{"compound": "monoclinic HfO2", "space_group": "P21/c", "system": "Tc on Hf's site, charge -1, spin 1, about C1 symmetry, nucleus: Hf with 7 O at 2.04 to 2.24 Å, 3.33 Å from the atom with the most spin", "method": "DD-PBE0 on HSE06 geometries", "net spin on the atom (in its Voronoi cell) [electrons]": 0.004}
{"compound": "4H-SiC", "space_group": "P63mc", "system": "F on C's site next to vanadium (V, which isn't a vacancy) on Si's site, 4H polytype, charge +1, spin 3/2, on the hexagonal site of C and the quasi-cubic site of Si, about C1 symmetry, nucleus: F with 2 Si at 1.91 Å and 1 V at 2.05 Å, part of the defect, 2.05 Å from the atom with the most spin", "method": "r2SCAN on HSE06 geometries", "remark": "this charge is never the stable one; a state with opposed spins is lower; the ground state is unsure", "net spin on the atom (in its Voronoi cell) [electrons]": 0.146}
{"compound": "Si-I", "system": "interstitial Cr next to a substitutional Ga impurity, charge +1, spin 2, about Cs symmetry, nucleus: Si with 4 Si at 2.33 to 2.36 Å, 4.88 Å from the atom with the most spin", "method": "hybrid DFT (HSE06)", "net spin on the atom (in its Voronoi cell) [electrons]": 0.018, "net s spin on the atom (in its PAW sphere) [electrons]": 0.003, "net p spin on the atom (in its PAW sphere) [electrons]": 0.005, "net d spin on the atom (in its PAW sphere) [electrons]": 0.001}
{"compound": "diamond-cubic Ge", "space_group": "#227", "system": "lattice vacancy next to a substitutional C impurity, at the measured lattice, charge -1, spin 1/2, about Cs symmetry, nucleus: Ge with 4 Ge at 2.45 to 2.46 Å, 5.81 Å from the atom with the most spin", "method": "DD-PBE0 on HSE06 geometries", "remark": "sensitive to the k-mesh", "net spin on the atom (in its Voronoi cell) [electrons]": 0.011}